Simulation summary

| Crystal | Symmetry | Case | Method | Remark | Result |
|---|---|---|---|---|---|
| Ti2HfCN2 | I4/mmm, no. 139 | - | RPBE | - | mean density of states in a window of roughly ±0.2 eV centred on E_F 0.364 states/eV per atom |
| Rh2Al9 | - | slab cut parallel to the (001) plane, film thickness ~9 Å | LDA | - | mean density of states in a window of roughly ±0.2 eV centred on E_F 0.344 states/eV per atom |
| MgAl5 | C2/m | (010) surface, 8.8 Å film | r2SCAN | - | mean density of states in a window of roughly ±0.2 eV centred on E_F 0.380 states/eV per atom |
| NbMnGe | P-62m, no. 189 | (10-10) slab, t_film = 5.5 Å | LDA | - | mean density of states in a window of roughly ±0.2 eV centred on E_F 0.925 states/eV per atom; spin polarization ratio near the Fermi energy 3.41 %; maximum atom-resolved spin moment 2.125 Bohr magnetons |
| fluorite-type CoSi2 | Fm-3m | (110) surface, 9.4 Å film | r2SCAN | - | mean density of states in a window of roughly ±0.2 eV centred on E_F 0.516 states/eV per atom |
| CoNiCdGe | P4mm, no. 99 | (110) slab, t_film = 4.0 Å | PBEsol | - | mean density of states in a window of roughly ±0.2 eV centred on E_F 1.390 states/eV per atom |
| PdTe2 | P-3m1 | (10-10) surface, 14.0 Å film | PBEsol | - | mean density of states in a window of roughly ±0.2 eV centred on E_F 0.390 states/eV per atom |
| TiNbSi4 | P2_1/m, no. 11 | (010) slab, t_film = 5.4 Å | PBE | - | mean density of states in a window of roughly ±0.2 eV centred on E_F 0.488 states/eV per atom |
| dhcp Pd | P63/mmc | - | PBE | - | mean density of states in a window of roughly ±0.2 eV centred on E_F 2.131 states/eV per atom; mean Fermi velocity ⟨v_F⟩ 2.368 10⁵ m/s |
| Co2Cu | P-3m1, no. 164 | - | PBE | - | mean density of states in a window of roughly ±0.2 eV centred on E_F 0.688 states/eV per atom; mean Fermi velocity ⟨v_F⟩ 3.962 10⁵ m/s; spin polarization ratio near the Fermi energy -53.23 %; maximum atom-resolved spin moment 1.600 Bohr magnetons |
| Re3N | P-6m2, no. 187 | (11-20) slab, t_film = 4.2 Å | PBEsol | - | mean density of states in a window of roughly ±0.2 eV centred on E_F 1.088 states/eV per atom |
| TiTaC2 | R-3m | (11-20) surface, 9.4 Å film | PBE | - | mean density of states in a window of roughly ±0.2 eV centred on E_F 0.388 states/eV per atom |
| face-centered cubic cobalt | - | (111) slab, t_film = 8.1 Å | r2SCAN | - | mean density of states in a window of roughly ±0.2 eV centred on E_F 0.720 states/eV per atom; spin polarization ratio near the Fermi energy -64.37 %; maximum atom-resolved spin moment 1.972 Bohr magnetons |
| Cu2Al3 | P-3m1, no. 164 | (0001) slab, t_film = 15.0 Å | PBEsol | - | mean density of states in a window of roughly ±0.2 eV centred on E_F 0.309 states/eV per atom |
| NbW2Si6 | Fmmm, no. 69 | - | rev-vdW-DF2 | - | mean density of states in a window of roughly ±0.2 eV centred on E_F 0.275 states/eV per atom |
| Be2YNbSi2 | P-3m1, no. 164 | (11-20) slab, t_film = 7.5 Å | PBE | - | mean density of states in a window of roughly ±0.2 eV centred on E_F 0.530 states/eV per atom |
| Ta2NbGe6 | C222, no. 21 | (001) slab, t_film = 20.4 Å | PBE | - | mean density of states in a window of roughly ±0.2 eV centred on E_F 0.576 states/eV per atom |
| tricobalt boride | Pnma, no. 62 | (001) slab, t_film = 6.5 Å | PBEsol | - | mean density of states in a window of roughly ±0.2 eV centred on E_F 1.153 states/eV per atom; spin polarization ratio near the Fermi energy -57.93 %; maximum atom-resolved spin moment 1.526 Bohr magnetons |
| TiTaRu2 | Fm-3m, no. 225 | (110) slab, t_film = 6.6 Å | PBE | doubtful | mean density of states in a window of roughly ±0.2 eV centred on E_F 0.768 states/eV per atom |
| Cu2SeTe | Pmm2 | - | r²SCAN+rVV10 | - | mean density of states in a window of roughly ±0.2 eV centred on E_F 0.420 states/eV per atom; mean Fermi velocity ⟨v_F⟩ 5.541 10⁵ m/s |
| palladium diselenide | Pa-3, no. 205 | (001) slab, t_film = 12.7 Å | LDA | - | mean density of states in a window of roughly ±0.2 eV centred on E_F 0.471 states/eV per atom |
| ZrTi4N5 | Immm, no. 71 | - | revPBE | - | mean density of states in a window of roughly ±0.2 eV centred on E_F 0.399 states/eV per atom |
| C49-titanium disilicide | - | - | PBEsol | - | mean density of states in a window of roughly ±0.2 eV centred on E_F 0.264 states/eV per atom |
| L12 Pt3Zn | - | (111) slab, t_film = 11.2 Å | r²SCAN+rVV10 | - | mean density of states in a window of roughly ±0.2 eV centred on E_F 0.837 states/eV per atom |